compound & symmetry & system & method & remark & result \\
\hline
VSbO5 & C2/c & at 300 K & r²SCAN & - & lattice thermal conductivity 5.2 W/(m·K); isotopically pure lattice thermal conductivity 5.2 W/(m·K); lattice thermal conductivity including grain-boundary scattering (100 nm grains) 4.2 W/(m·K); lattice contribution to the thermal diffusivity 2.5 mm²/s; anharmonic phonon linewidth as a percentage of phonon frequency (weighted by heat capacity) 2.2 \\
monoclinic bismuth titanate & - & neutral titanium-site vacancy (VTi), lattice site 2a (0.83 0.25 0.49), μ_Ti at the Ti-rich limit & r²SCAN & - & formation enthalpy 12.02 eV \\
AgMgVO4 & Pnma & V vacancy & HSE06 & further charges may be stable & (+2/0) level relative to the valence band maximum 0.82 eV; (+2/0) level's depth below the conduction band minimum 3.00 eV; (0/-2) level relative to the valence band maximum 1.78 eV; (0/-2) level's depth below the conduction band minimum 2.03 eV \\
YIr$_{2}$Al$_{2}$ & I4/mmm, #139 & 193Ir Mössbauer spectrum & r²SCAN & - & quadrupole splitting (QS) at the Ir site -4.03 mm/s; principal EFG component V$_{zz}$ at the Ir site -26.1 ×10²¹ V/m²; asymmetry parameter of the electric field gradient at Ir 0.00 \\
Ba$_{2}$PdPt$_{4}$In$_{3}$ & P-4m2, #115 & - & r²SCAN & - & modulus of the palladium nuclear quadrupole coupling e²Qq/h 13.4 MHz; highest Pd NQR frequency 4.02 MHz \\
BaLaAuTe$_{3}$ & P2$_{1}$/m, #11 & - & r2SCAN+rVV10 & - & principal EFG component V$_{zz}$ at the Au site 7.56 ×10²¹ V/m²; asymmetry parameter of the electric field gradient at Au 0.20; modulus of the gold nuclear quadrupole coupling e²Qq/h 100 MHz; highest Au NQR frequency 50.3 MHz \\
ZnGa$_{2}$S$_{4}$(100) [I-4] with a PbTe(100) [Fm-3m] overlayer & - & - & r2SCAN+rVV10 with HSE06 band edges & this method missed its lab check & CBO (PbTe relative to ZnGa$_{2}$S$_{4}$) -1.40 eV \\
lithium cyanamide & I4/mmm, #139 & T = 600 K & r²SCAN & - & lattice thermal conductivity 9.7 W/(m·K); isotopically pure lattice thermal conductivity 9.8 W/(m·K); lattice thermal conductivity including grain-boundary scattering (100 nm grains) 7.8 W/(m·K); lattice contribution to the thermal diffusivity 3.2 mm²/s \\
Tl3Ce2VSe6 & C2/m & - & r2SCAN+rVV10 & - & occupation n_4f per Ce atom 1.1; cerium 4f band centre (filled states only, Fermi level at zero) -0.40 eV \\
Rb$_{3}$Na$_{2}$IrO$_{6}$ & C2/m, #12 & 193Ir Mössbauer spectrum & r²SCAN & - & quadrupole splitting (QS) at the Ir site -1.04 mm/s; principal EFG component V$_{zz}$ at the Ir site -6.38 ×10²¹ V/m²; asymmetry parameter of the electric field gradient at Ir 0.61 \\
BaCuAgAs$_{2}$ & I-4m2, #119 & - & r²SCAN & - & T$_{vis}$ of a 10 nm film 32 % \\
pseudowollastonite-type barium germanate & C2/c, #15 & native barium interstitial (Ba$_{i}$), in the growth environment that most promotes this defect & r2SCAN with HSE06 band edges & further charges may be stable & defect formation enthalpy with the Fermi energy at midgap 0.19 eV \\